rev-vdW-DF2//r²SCAN+rVV10 predicts that an inhibitor layer of dichlorodimethylsilane (bound by SiMe2Cl2 + H* → SiC2H6Cl* + HCl) on a-Al2O3 with an OH site density of 7.2 sites/nm² (1.11 nm² cell) (remark: r2SCAN+rVV10 missed its lab check on layers' densities and losses; one patch of a glass that a learned potential made; the slab has a lower form) has a saturation coverage (until sites run out or further molecules gain over 1.0 eV less than the first) of 3.6 molecules per nm².
RPBE//r²SCAN+rVV10 predicts that an inhibitor layer of butylphosphonic acid (bound by BuPO3H2 → PC4H10O3* + ½ H2) on clean copper (111) surface (1.48 nm² cell) (remark: r2SCAN+rVV10 missed its lab check on layers' densities and losses) has a saturation coverage (until sites run out or further molecules gain over 1.0 eV less than the first) of 4.7 molecules per nm².
optB88-vdW//r²SCAN+rVV10 gives an inhibitor layer of 3-hexyne (bound by hexyne + H* → C6H11*) on OH-covered Cu2O(100) (5.6 bridging OH per nm²), a model for native Cu oxide (1.43 nm² cell) (remark: r2SCAN+rVV10 missed its lab check on layers' densities and losses; this layer may not form) a saturation coverage (until sites run out or further molecules gain over 0.5 eV less than the first) of 2.8 molecules per nm².
HSE06-D3(BJ)//r²SCAN+rVV10 predicts that an inhibitor layer of HCOOH (bound by HCOOH + OH* → CHO2* + H2O) on a-SiO2 with an OH site density of 4.1 sites/nm² (1.45 nm² cell) (remark: r2SCAN+rVV10 missed its lab check on layers' densities and losses; one patch of a glass that a learned potential made; the full layer is unfavourable at 200 °C and 100 Pa; the slab has a lower form) has a saturation coverage (until sites run out or further molecules gain over 0.6 eV less than the first) of 4.1 molecules per nm².
r²SCAN+rVV10 gives an inhibitor layer of trimethylamine (bound by NMe3 → C3H8N* + ½ H2) on clean ruthenium (0001) surface (1.57 nm² cell) (remark: this method missed its lab check on layers' densities and losses) a saturation coverage (until sites run out or further molecules gain over 1.1 eV less than the first) of 3.2 molecules per nm².
rev-vdW-DF2//r²SCAN+rVV10 predicts that an inhibitor layer of (dimethylamino)trimethylsilane (bound by SiMe3(NMe2) → SiC5H14N* + ½ H2) on clean tungsten (110) surface (1.48 nm² cell) (remark: r2SCAN+rVV10 missed its lab check on layers' densities and losses) has a saturation coverage (until sites run out or further molecules gain over 1.2 eV less than the first) of 2.0 molecules per nm².
optB88-vdW//r²SCAN+rVV10 gives an inhibitor layer of CF3COOH (bound by CF3COOH → C2OF3* + O* + ½ H2) on clean molybdenum (110) surface (1.54 nm² cell) (remark: r2SCAN+rVV10 missed its lab check on layers' densities and losses; the first product reacted further) a saturation coverage (until sites run out or further molecules gain over 2.0 eV less than the first) of 3.9 molecules per nm².
rev-vdW-DF2//r²SCAN+rVV10 gives an inhibitor layer of 1-hexyne (bound by BuCCH + OH* → C6H9* + H2O) on a-HfO2 with an OH site density of 6.7 sites/nm² (1.19 nm² cell) (remark: r2SCAN+rVV10 missed its lab check on layers' densities and losses; one patch of a glass that a learned potential made; the full layer is unfavourable at 200 °C and 100 Pa) a saturation coverage (until sites run out or further molecules gain over 0.7 eV less than the first) of 5.9 molecules per nm².
optB88-vdW//r²SCAN+rVV10 gives an inhibitor layer of butanethiol (bound by BuSH → C4H9S* + H*) on clean (010) surface of orthorhombic NiSi (Pnma, b < a and b < c) (1.13 nm² cell) (remark: r2SCAN+rVV10 missed its lab check on layers' densities and losses; the slab has a lower form) a saturation coverage (until sites run out or further molecules gain over 1.6 eV less than the first) of 4.4 molecules per nm².
optB88-vdW//r²SCAN+rVV10 gives an inhibitor layer of pyridine (bound by pyridine → C5H4N* + ½ H2) on bare Pt(111) (1.67 nm² cell) (remark: r2SCAN+rVV10 missed its lab check on layers' densities and losses) a saturation coverage (until sites run out or further molecules gain over 1.1 eV less than the first) of 4.2 molecules per nm².
optB88-vdW//r²SCAN+rVV10 gives an inhibitor layer of aniline (bound by aniline → C6H6N* + H*) on RuO2 (110), bare (1.18 nm² cell) (remark: r2SCAN+rVV10 missed its lab check on layers' densities and losses; another form of the layer is likelier; its electronic state is in doubt) a saturation coverage (until sites run out or further molecules gain over 0.6 eV less than the first) of 2.6 molecules per nm².
rev-vdW-DF2//r²SCAN+rVV10 predicts that an inhibitor layer of aniline (bound by aniline → C6H6N* + H*, opening a bond of the surface) on Si(100)-(2×1) with H-Si-Si-H surface dimers (one H per dimer atom) (1.18 nm² cell) (remark: r2SCAN+rVV10 missed its lab check on layers' densities and losses; this layer may not form) has a saturation coverage (until sites run out or further molecules gain over 0.5 eV less than the first) of 3.4 molecules per nm².